Ca2AlF8 (C2/m), under +4.5% shear between [100] and [010] | r²SCAN | mean nearest-neighbour (NN) spacing: 1.979 Å | distance from fluorine to the closest atom in its first coordination shell: 1.779 Å | largest F–ligand distance in the first coordination shell: 2.372 Å
LaAg2GaS4 (I-4) | PBEsol | V/N: 24 Å^3/atom
chalcopyrite AgGaS2 (I-42d), -0.75% uniaxial strain along [001] | r²SCAN | wavenumber of the lowest-lying optical phonon at the Brillouin zone centre (negative if imaginary): 33.89 cm-1 | ⟨ε_∞⟩: 6.236 | static refractive index n(0) averaged over directions: 2.497; vs experiment: unstrained AgGaS2 (chalcopyrite, I-42d): electronic permittivity = 5.7, refractive index = 2.4
Mn2B (dimanganese boride) (I4/mcm) | PBEsol | mean density of states in a window of roughly ±0.4 eV centred on E_F: 0.957 states/eV per atom
TiMoNi (I4mm) | AM05 | mean density of states in a window of roughly ±0.2 eV centred on E_F: 0.935 states/eV per atom | Fermi-surface average of v_F: 2.758 10⁵ m/s | unscreened plasma energy averaged over polarisation directions: 4.207 eV | free-carrier plasma energy in the ab plane: 4.283 eV | ħω_p,c: 4.052 eV | bulk resistivity × MFP, directional mean: 10.95 10⁻¹⁶ Ω m²
MgCdZnSe3 (P63mc) | LDA | theoretical VBM–CBM gap: 1.0 eV
Ba2OsBiO6 (R-3), -1.5% [1-100] uniaxial strain | HSE06 (remark: not the ground state) | lattice parameter c: 14.77 Å | density: 8.387 g/cm³ | mean nearest-neighbour (NN) spacing: 2.155 Å | distance from barium to the closest atom in its first coordination shell: 2.745 Å | largest Ba–ligand distance in the first coordination shell: 3.127 Å
ZrGe3S2Se6 (Pm) | rVV10 | bulk elastic modulus: 29 GPa